Calculated properties

fluorinated In$_2$O$_3$(111) surface of the bixbyite phase at a F coverage of 3.4 nm⁻², reaction InI* + F* + SiI4(g) → InI2* + SiFI3(g) at a top In atom (originally bonded to 3 O and 3 F), 1.78 nm² surface cell by ωB97M-V//r²SCAN+rVV10 (remark: not checked against measurements; a state may be metastable) -> reaction energy of the ligand's uptake -1.00 eV
a-InGaZnO$_4$ at a low density of 5.53 g/cm³, Zn atom (bonded to 5 O; to 4 O without the defect; 3.52 Å from the defect) at interstitial H (charge +1; as a hydroxyl; nearest metals Zn at 2.5 Å, Ga at 2.5 Å, Zn at 2.5 Å, Ga at 2.7 Å and Zn at 3.0 Å) by r²SCAN (remark: such values missed their lab check; a learned potential made the glass) -> quadrupole coupling C_Q of ⁶⁷Zn -14.4 MHz, field-gradient asymmetry η 0.47
O vacancy (V_O) in an MIM stack of amorphous SiO$_2$ with Pt(111) electrodes, interface 2, 1.7 Å from the electrode's outermost plane, site bonded to 2 Pt and 1 Si, 9.9×10¹³ /cm² by r²SCAN (remark: one site in one model) -> number of Bader electrons that the electrode gains from the defect 1.00, shortest distance across the vacancy, Si-Pt 2.33 Å
solid Zr(acac)3(OiPr), molecular crystal, space group Pna21, 4 formula units per primitive cell by rev-vdW-DF2 -> mean Zr-O bond length 2.163 Å, shortest intermolecular C-H contact 2.71 Å, shortest intermolecular O-H contact 2.47 Å, shortest intermolecular H-H contact 2.29 Å, shortest intermolecular Zr-C contact 4.16 Å
B substituting for Si at the coincidence interface of B20 CoSi(001) with Ta-terminated WC-type TaN(0001), one impurity atom per 1.54 nm², near-coincidence match of 8:21 surface cells, in-plane rotation 0°, misfit accommodated by straining TaN -0.5% and -1.5% by GGA-PBEsol (remark: the same calculation in r2SCAN missed its lab check; an idealized interface, with no sites tried inside the TaN; the interface was relaxed in a higher electronic state; the conductor would break within itself first) -> Rice-Wang change in the work of separation per solute atom (negative if embrittling) (solute on the TaN fracture surface) 2.88 eV
tetragonal Zr$_2$Cd (space group I4/mmm, tetragonal), after r2SCAN structural relaxation by GGA-PBEsol -> mean Fermi velocity 4.39 ×10⁵ m/s
HfO$_2$ with the monoclinic P21/c structure, In acceptors on 18.8% of the cation sublattice, O-site vacancies (4.69%) providing charge compensation, 0 GPa, Hf$_{26}$In$_6$O$_{61}$ quasirandom supercell, single configuration by r²SCAN+rVV10 -> mean static permittivity (at fixed strain) 16.1, lowest principal static permittivity (at fixed strain) 13.8, middle principal static permittivity (at fixed strain) 16.7, highest principal static permittivity (at fixed strain) 17.8
gaseous AlEtCl⁺, singlet, cation of: chloro(ethyl)aluminium by ωB97X-D3(BJ) -> Hirshfeld charge on the Al atom 0.92 e, Hirshfeld charge on the ethyl ligand 0.11 e, Hirshfeld charge on the Cl atom -0.03 e
decomposition of surface-bound CHNH$_2$ to surface-bound CNH$_2$ and hydrogen adatom on Ru(0001) by harmonic transition-state theory on rev-vdW-DF2 (remark: this method missed its lab check on barriers) -> log10 of the forward rate constant in s⁻¹ (200 °C) 13.0, log10 of the forward rate constant in s⁻¹ (300 °C) 13.1, log10 of the forward rate constant in s⁻¹ (400 °C) 13.1, log10 of the backward rate constant in s⁻¹ (300 °C, per site at unit coverages) 6.6
methylated a-SiO$_2$ representing SiOCH, with surface densities of 2.8 nm⁻² for Si-CH$_3$ and 1.4 nm⁻² for OH, bis(ethylcyclopentadienyl)ruthenium adsorbed on a full inhibitor layer of acetic acid (bound by AcOH + OH* → C2H3O2* + H2O; 0.7 per nm²), 1.45 nm² supercell by transition-state theory on ωB97M-V//r²SCAN+rVV10 (remark: not checked against measurements; one patch of a glass that a learned potential made; the slab may have a lower form; with estimated vibrations) -> Arrhenius activation energy of molecular desorption (250 °C) 0.68 eV, log10 of the rate constant of molecular desorption in s⁻¹ (150 °C) 10.2, log10 of the rate constant of molecular desorption in s⁻¹ (250 °C) 11.7, log10 of the rate constant of molecular desorption in s⁻¹ (350 °C) 12.8
ZrCp(NMe2)3 adsorbed on bare α-Al2O3(0001), molecular adsorption, coverage 0.73 nm⁻² by r²SCAN+rVV10 (remark: not checked against measurements; partly dissociated, with a bond stretched by over 18%; at best metastable, as a reacted form is lower in r2SCAN+rVV10) -> adsorption energy (negative if bound) -4.26 eV
amorphous Si2N2O with 1.7 NH2, 3.4 OH and 3.4 NH per nm², surface N atom (bonded to H and 2 Si; 1.5 Å below the surface's top heavy atom) by HSE06 ΔSCF on r²SCAN+rVV10 geometries (remark: its lab check passed, but had no case like this; one small patch, and a learned potential made the glass; the surface is metastable, as it has a lower form) -> core-level N 1s binding energy (from the vacuum level, calibrated to one measured line) 403.28 eV, core-level N 1s binding-energy shift (relative to the substrate's own line) 1.02 eV